Simulation summary

At the r²SCAN level, an O atom (bonded to 1 In and 2 Ga; 3.45 Å from the defect) at an O vacancy holding one H (charge +1; as H on metal; the missing O was bonded to 2 Ga and 1 Zn; nearest metals Ga at 1.8 Å, Ga at 2.1 Å, Zn at 2.7 Å, In at 3.6 Å and In at 3.9 Å) in amorphous InGaZnO4 of low density (5.24 g/cm³) (remark: such values missed their lab check; a learned potential made the glass) shows a ¹⁷O QCC (C_Q) of 2.97 MHz and an asymmetry η_Q of the quadrupole coupling tensor of 0.42.